Calculated properties

Crystal; Space group; Case; Method; Remark; Highest zone-center phonon frequency [cm-1]
Mg3Si2; P4/mbm, tetragonal; -; DFT-HSE06; without LO-TO splitting; 422
AlBaGa2Zn; I-4m2, tetragonal; +2% uniaxial deformation along [001]; DFT-PBEsol; without LO-TO splitting; 249
FeInRh2; Fm-3m, cubic; -; MACE-MPA-0 (machine-learned potential); without LO-TO splitting; 196
H2SO4; C2/c; at 1.5 GPa; rVV10; without LO-TO splitting; 3020
Cs2SrCaCl6; Fm-3m; -; DFT-HSE06; without LO-TO splitting; 262
Ge8PbSi3; P3m1, trigonal; under 1 GPa; DFT-PBEsol; without LO-TO splitting; 384
GeNb2SiTa2; P4mm, tetragonal; -; DFT-HSE06; without LO-TO splitting; 406
CHf2Mg; R3m, rhombohedral; -; DFT-PBEsol; without LO-TO splitting; 611
Ag3Te4V; P-43m, cubic; biaxially strained by +2% in the (110) plane; DFT-HSE06; without LO-TO splitting; 272
MgZnPb2Br8; C2/m; -; optB88-vdW; without LO-TO splitting; 241
CaNi2Cd; R-3m; on the lattice of BaNi2Cd; DFT-r2SCAN; without LO-TO splitting; 223
CdPbGeO4; Pmc21; -0.8% biaxial strain in the (100) plane; DFT-r2SCAN; without LO-TO splitting; 543
ZrS2Br2; C2/m; -1% biaxial strain in the (001) plane; HSE06+D3; without LO-TO splitting; 577
NaKO; R3m; -; DFT-PBEsol; without LO-TO splitting; 290
Cu4NaP3; R-3m, rhombohedral; -; DFT-r2SCAN; without LO-TO splitting; 336
RuV5; Cmmm, orthorhombic; (100)-plane biaxial strain: +1.5%, cell clamped out of plane; PET-OMAD-S (machine-learned potential); without LO-TO splitting; 293